Calculated properties

When a single Zn adatom on bare β-Mo2N(001) is calculated with RPBE (remark: the same calculation in r2SCAN+rVV10 missed its lab check on metal adatoms), the adatom adsorption energy E_ads (gas-phase atom as zero, negative if bound) is -0.827 eV. We ran PBEsol on an isolated Si adatom on the bare MgO(100) surface (remark: not checked against measurements) and found that its adatom adsorption energy E_ads (gas-phase atom as zero, negative if bound) is -2.202 eV. We ran RPBE on a single Co adatom on Ta(110) with Ga in a quarter of its top layer (remark: the same calculation in r2SCAN+rVV10 missed its lab check on metal adatoms; the added element's arrangement is assumed) and found that its adatom adsorption energy E_ads (gas-phase atom as zero, negative if bound) is -4.226 eV. We ran HSE06+D3(BJ)//r2SCAN+rVV10 on Cu₁ on bare anatase TiO2(101) (remark: the same calculation in r2SCAN+rVV10 missed its lab check on metal adatoms; the program warned about an electronic state) and found that its adatom adsorption energy E_ads (gas-phase atom as zero, negative if bound) is -1.884 eV. When atomic Ag on a single HfSe2 sheet (1T polytype, isolated adatom) is calculated with PBEsol (remark: the same calculation in r2SCAN+rVV10 missed its lab check on metal adatoms), the adatom adsorption energy E_ads (gas-phase atom as zero, negative if bound) is -1.749 eV. We ran PBEsol on a single Co atom adsorbed on a pseudomorphic Ir bilayer on Ru(0001) (remark: the same calculation in r2SCAN+rVV10 missed its lab check on metal adatoms; the added element's arrangement is assumed) and found that its adatom adsorption energy E_ads (gas-phase atom as zero, negative if bound) is -4.855 eV. When an isolated Zn adatom on single-layer WSe2 is calculated with PBEsol (remark: the same calculation in r2SCAN+rVV10 missed its lab check on metal adatoms), the adatom adsorption energy E_ads (gas-phase atom as zero, negative if bound) is -0.145 eV. When a single Co adatom on the Cu(100) surface alloy with 25 at.% Ru in the outermost layer is calculated with PBEsol (remark: the same calculation in r2SCAN+rVV10 missed its lab check on metal adatoms; the added element's arrangement is assumed), the adatom adsorption energy E_ads (gas-phase atom as zero, negative if bound) is -4.521 eV. When a single In atom adsorbed on clean WC(0001) with W as the outermost layer is calculated with rev-vdW-DF2 (remark: the same calculation in r2SCAN+rVV10 missed its lab check on metal adatoms), the adatom adsorption energy E_ads (gas-phase atom as zero, negative if bound) is -2.772 eV. We ran r2SCAN+rVV10 on a single B adatom on bare GaN(10-10) (remark: not checked against measurements; the adatom is metastable, as it's lower once it enters or rearranges the surface) and found that its adatom adsorption energy E_ads (gas-phase atom as zero, negative if bound) is -4.905 eV. We ran r2SCAN+rVV10 on a lone Si ad-atom on Zr(0001) (remark: not checked against measurements; the slab's magnetism may be an artefact) and found that its adatom adsorption energy E_ads (gas-phase atom as zero, negative if bound) is -5.171 eV. When an isolated Au adatom on the bare RuAl(110) surface is calculated with rev-vdW-DF2 (remark: the same calculation in r2SCAN+rVV10 missed its lab check on metal adatoms), the adatom adsorption energy E_ads (gas-phase atom as zero, negative if bound) is -3.372 eV. When a single Re adatom on Pd(111) is calculated with PBEsol (remark: the same calculation in r2SCAN+rVV10 missed its lab check on metal adatoms; functionals disagree on its spin), the adatom adsorption energy E_ads (gas-phase atom as zero, negative if bound) is -4.988 eV. When a single Ti adatom on bare TiN(111), ending in Ti is calculated with rev-vdW-DF2 (remark: the same calculation in r2SCAN+rVV10 missed its lab check on metal adatoms), the adatom adsorption energy E_ads (gas-phase atom as zero, negative if bound) is -4.652 eV. When atomic Bi on a single ZrS2 sheet (1T polytype, isolated adatom) is calculated with r2SCAN+rVV10 (remark: this method missed its lab check on metal adatoms), the adatom adsorption energy E_ads (gas-phase atom as zero, negative if bound) is -0.631 eV. When a lone H ad-atom on Zn(0001) is calculated with r2SCAN+rVV10 (remark: not checked against measurements), the adatom adsorption energy E_ads (gas-phase atom as zero, negative if bound) is -1.753 eV.